{"compound": "B1 N1", "space_group": "No. 216", "system": "S-O pair (S_N–O_N), charge +1, spin 1/2, about Cs symmetry, nucleus: B with 2 N at 1.47 Å and 1 S at 1.70 Å, with the most spin", "method": "hybrid DFT (HSE06)", "remark": "this charge is never the stable one", "¹¹B quadrupolar coupling constant C_Q [MHz]": -0.88, "asymmetry parameter η": 0.78, "net spin within the atom's Voronoi cell [electrons]": 0.449, "PAW-sphere s spin population of the atom [electrons]": 0.025, "net p-electron spin within the atom's projector augmented-wave sphere [electrons]": 0.292}